Computed values

Within SCAN+rVV10, an arsenic atom occupying a selenium lattice site (site 4 of 4) in monoclinic S4Se4TaW3 (space group Cm) (1/8 substitution) is found to have a DOS near EF (about ±0.4 eV) of 0.266 states/eV per atom.

orthorhombic Ba2SeTe(010) (space group Pmmn) (film thickness 13.5 Å) was studied in DFT (r2SCAN), where its VBM depth below vacuum equals 4.36 eV.

Within DFT (r2SCAN), Nb substituting for Ta (site 5 of 5) in Ta5WTiC7 (space group R3m) (5% Nb) (remark: doubtful: the cells may differ in a second way, such as a distortion that only some of them made, so their differences needn't come from the stated change) is found to have a cell parameter along the c axis of 53.72 Å and a volume change per atom of 0.171 %.

monoclinic Ge2PdSr2(010) (space group C2/m) (film thickness 8.8 Å) was studied in vdW-DF3-opt2, where its DOS near EF (about ±0.2 eV) equals 0.488 states/eV per atom.

tetragonal La2Mg5Sc (space group I4/mmm) was studied in DFT (r2SCAN), where its cell volume per atom equals 26.8 Å³ per atom.

Within hybrid DFT (HSE06), monoclinic Bi4O10SiSn (space group Cm) (remark: doubtful: the cell and its end members may not have kept one structure) is found to have a ΔE_mix vs. Cmc21 Bi2SnO5 and Cmc21 Bi2SiO5 of 3.638 meV per atom.

Cl substituting for F in ScF3 (space group Pm-3m) (1 in 24) was studied in r2SCAN+SOC, where its ΔE_sub equals 2.87 eV.

rhombohedral Cl6NaTl2Y(11-20) (space group R-3) (film thickness 11.3 Å) was studied in HISS, where its theoretical minimum direct energy gap equals 5.178 eV.

Within DFT (r2SCAN), tetragonal BaFe2O6Sr2(101) (space group I4/mmm) (film thickness 7.6 Å) (remark: not the ground state) is found to have a max. atomic spin moment ms of 3.844 Bohr magnetons.

Within r2SCAN+rVV10, a chlorine atom occupying a phosphorus lattice site (8-fold site) in monoclinic tungsten diphosphide (space group C2/m) (dopant: Cl, 12.5%) is found to have a DOS near EF (about ±0.4 eV) of 0.321 states/eV per atom.

Ra2Sr4NiPdO10 (space group C2/m) was studied in DFT (r2SCAN) (remark: doubtful: it includes the strain energy of another functional's geometry), where its E_f equals -2.28 eV/atom.

Within DFT (r2SCAN), cubic FeTa (space group Pm-3m) is found to have a magnetization M of 0.48 μB per atom.

tetragonal AuPt4(110) (space group I4/m) (film thickness 13.3 Å) was studied in hybrid DFT (HSE06), where its DOS near EF (about ±0.2 eV) equals 0.729 states/eV per atom.

Within DFT (r2SCAN), Cd substituting for Sn in Ag6SnSb (space group P4/mmm) (1 in 4) (remark: doubtful) is found to have a DOS near EF (about ±0.4 eV) of 0.286 states/eV per atom.

A sodium atom occupying a calcium lattice site in tetragonal Ca2F2Te (space group I4/mmm) (1/10 substitution) was studied in hybrid DFT (HSE06) (remark: doubtful: it includes the strain energy of another functional's geometry), where its ΔE_sub equals 2.39 eV.

Within MACE-MPA-0 (machine-learned potential), rhombohedral C2N2NbZr3(11-20) (space group R-3m) (film thickness 8.1 Å) is found to have a surface energy σ of 2.67 J/m2.